Calculated properties

Formula, Space group, System, Theory, Result
thenardite (Na2SO4), Fddd, +3% biaxial strain in the (001) plane, MACE-MPA-0+D3(BJ) (machine-learned potential), "energy relative to the unstrained cell 6.296 meV/atom; mean in-plane stress, positive in tension 2.414 GPa"
monoclinic Sn2HfGeSi2N8, "Pm, #6", under biaxial strain of -1.6% in the (001) plane, PET-OMAD-S (machine-learned potential), "energy relative to the unstrained cell 4.796 meV/atom; mean in-plane stress, positive in tension -3.539 GPa"
monoclinic Sc2InN3, "C2/m, #12", uniaxial strain ε = +1.5% along [001], PET-OMat-S (machine-learned potential), "energy relative to the unstrained cell 2.375 meV/atom; uniaxial stress, positive in tension 4.157 GPa"
rhombohedral LiFe6Ga4, "R-3m, #166", under biaxial strain of -1.5% in the (0001) plane, MACE-MPA-0 (machine-learned potential), "energy relative to the unstrained cell 5.340 meV/atom; mean in-plane stress, positive in tension -4.460 GPa"
YbMg2Bi2, P-3m1, -1.2% biaxial strain in the (0001) plane, SevenNet-0 (machine-learned potential), "energy relative to the unstrained cell 1.066 meV/atom; mean in-plane stress, positive in tension -0.475 GPa"
orthorhombic Fe3CoPt3Ni5, "Pmm2, #25", under biaxial strain of +2% in the (001) plane, PET-OMat-S (machine-learned potential), "energy relative to the unstrained cell 7.239 meV/atom; mean in-plane stress, positive in tension 4.518 GPa"
Co4Cu, Cm, -1% uniaxial strain along [100], MEAM (force field), "energy relative to the unstrained cell 0.806 meV/atom; uniaxial stress, positive in tension -2.291 GPa"
monoclinic MgZnS2, "Cm, #8", under biaxial strain of +1.2% in the (001) plane, GGA-PBE, "energy relative to the unstrained cell 2.107 meV/atom; mean in-plane stress, positive in tension 1.324 GPa"
tetragonal CdZn4Se5, "I-4m2, #119", "+2.4% biaxial strain in (001), no Poisson relaxation", PET-MAD-S 1.6 (machine-learned potential), "energy relative to the unstrained cell 10.14 meV/atom; mean in-plane stress, positive in tension 2.698 GPa"
Mg4SeTe3, P-4m2, +1.5% biaxial strain in the (100) plane, GGA-PBEsol, "energy relative to the unstrained cell 2.572 meV/atom; mean in-plane stress, positive in tension 0.897 GPa"
orthorhombic ScNbO4, "Cmmm, #65", [100]–[001] shear strain: +3.6%, PET-OMat-S (machine-learned potential), energy relative to the unstrained cell 5.847 meV/atom; shear stress 4.191 GPa
rhombohedral InGaS3, "R3c, #161", [11-20]–[1-100] shear strain: +4.5%, SevenNet-0 (machine-learned potential), energy relative to the unstrained cell -0.636 meV/atom; shear stress 0.085 GPa